DFT results

H-decorated O vacancy near the interface of amorphous SiO2 on amorphous InGaZnO4, z = 5.6 Å into amorphous SiO2, with z = 0 at interface 2 by HSE06 (remark: one site in one model; one charge is only metastable; this method missed its lab check) => transition level above valence band of amorphous InGaZnO4 (+1/0) 3.76 eV
N replacing O, plus added H, near the interface of an amorphous Al2O3 layer on amorphous InGaZnO4, z = 2.5 Å into amorphous InGaZnO4, with z = 0 at interface 1 by HISS (remark: one site in one model; the passivant doesn't stay bonded at the defect; includes a wider rearrangement of the stack; an unsure charge correction; the same calculation in HSE06 missed its lab check) => transition level above valence band of amorphous InGaZnO4 (+6/0) 2.52 eV
O-vacancy defect with H and F added, near the a-HfO2/a-InGaZnO4 heterointerface, z = 5.7 Å into amorphous HfO2, with z = 0 at interface 1 by HISS (remark: one site in one model; one charge is only metastable; the same calculation in HSE06 missed its lab check) => transition level above valence band of amorphous InGaZnO4 (+2/0) 4.29 eV